First-principles data

organosilicate glass (SiCOH) with CH2 as a quarter of its bridges (modelled as Si32C16O48H32), reaction Si-C + CH3OH → Si-OCH3 + H-C of one molecule with one Si-C bond, at one 1.86 Å bond picked as typical, with the attacked Si bonded to 2 O and 2 C, and the leaving C to 2 H and 2 Si at angles of 108°, 110° and 118° to the bond, in the product
functional: r2SCAN+rVV10
remark: the glass is a bond-switching model
Bader charge of the attacked Si: 3.14 e
Bader charge of the leaving C: -0.75 e
Bader charge of the molecule's O: -1.40 e
Bader charge of the transferred H: 0.01 e

gas-phase conversion of TiBr₂I₂ to TiBrI₃ via protonolysis by HI with release of HBr
functional: transition-state theory with Eckart tunneling on ωB97M-V//ωB97X-D3(BJ)
remark: this method missed its lab check on rates
log10 of the reaction probability per collision (100 °C, high-pressure limit): -14.0
log10 of the reaction probability per collision (200 °C, high-pressure limit): -11.8
log10 of the reaction probability per collision (300 °C, high-pressure limit): -10.3
log10 of the reaction probability per collision (400 °C, high-pressure limit): -9.3